Calculated properties

When the reaction O-H* + HfCp(NMe2)3 → O-Hf(C5H5)(NMe2)2* + HNMe2 (HfCp(NMe2)3 = (cyclopentadienyl)tris(dimethylamido)hafnium) at a full inhibitor layer of 1-hexyne (bound by BuCCH + OH* → C6H9* + H2O; 5.0 per nm²), less one molecule per cell, on amorphous HfO2 with 6.7 OH per nm² (1.19 nm² cell, gas at 10 Pa) is calculated with transition-state theory on r2SCAN+rVV10 (remark: not checked against measurements; from a constrained structure, not a true saddle; one patch of a glass that a learned potential made; with estimated vibrations), the activation energy of the reaction from the adsorbed state, from the local Arrhenius slope at 250 °C is 3.45 eV, the log10 of the prefactor of the reaction from the adsorbed state in s⁻¹ at 250 °C is 8.1, the log10 of the surface reaction rate constant relative to the adsorbed state, k in s⁻¹, T = 250 °C is -25.1 and the log10 of the reactive sticking coefficient at 250 °C is -36.9. When the reaction [C6H5O]* + Ru(tmm)(CO)3 → [C6H5O]Ru(tmm)(CO)2* + CO (Ru(tmm)(CO)3 = tricarbonyl(trimethylenemethane)ruthenium) at a full inhibitor layer of phenol (bound by phenol + OH* → C6H5O* + H2O; 4.1 per nm²) on amorphous SiO2 film surface with an areal OH density of 4.1/nm² (at a gas pressure of 10 Pa, in a 1.45 nm² simulation cell) is calculated with transition-state theory on HSE06-D3(BJ)//r2SCAN+rVV10 (remark: not checked against measurements; from a constrained structure, not a true saddle; one patch of a glass that a learned potential made; the slab has a lower form; with estimated vibrations), the activation energy of the reaction from the adsorbed state, from the local Arrhenius slope at 250 °C is 4.75 eV, the log10 of the surface reaction rate constant relative to the adsorbed state, k in s⁻¹, T = 250 °C is -33.9 and the log10 of the reactive sticking coefficient at 250 °C is -47.3. When the reaction Ru(tmm)(CO)3 → Ru(tmm)(CO)2* + CO* (Ru(tmm)(CO)3 = tricarbonyl(trimethylenemethane)ruthenium) at a full inhibitor layer of benzaldehyde (bound by benzaldehyde → benzaldehyde*; 2.2 per nm²), less one molecule per cell, on bare TiN(100) (1.78 nm² cell, gas at 10 Pa) is calculated with transition-state theory on optB88-vdW//r2SCAN+rVV10 (remark: not checked against measurements; a higher saddle may lie on the way; from a constrained structure, not a true saddle; with estimated vibrations), the activation energy of the reaction from the adsorbed state, from the local Arrhenius slope at 250 °C is 0.83 eV, the log10 of the surface reaction rate constant relative to the adsorbed state, k in s⁻¹, T = 250 °C is 5.0, the base-10 logarithm of the reverse rate coefficient in s⁻¹ at 250 °C is 6.0 and the lg(rf / s⁻¹) per site, reverse reaction excluded, T = 250 °C is 0.1. When the reaction ZrCp(NMe2)3 → C11H22N3Zr* + H* (by C-H scission; ZrCp(NMe2)3 = (cyclopentadienyl)tris(dimethylamido)zirconium) at a full inhibitor layer of butanethiol (bound by BuSH → C4H9S* + ½ H2; 6.1 per nm²) on bare W(110) surface (at a gas pressure of 10 Pa, in a 1.48 nm² simulation cell) is calculated with transition-state theory on r2SCAN+rVV10 (remark: not checked against measurements; from a constrained structure, not a true saddle; with estimated vibrations), the activation energy of the reaction from the adsorbed state, from the local Arrhenius slope at 250 °C is 7.07 eV, the log10 of the prefactor of the reaction from the adsorbed state in s⁻¹ at 250 °C is 8.0, the log10 of the surface reaction rate constant relative to the adsorbed state, k in s⁻¹, T = 250 °C is -60.2 and the log10 of the reactive sticking coefficient at 250 °C is -75.5.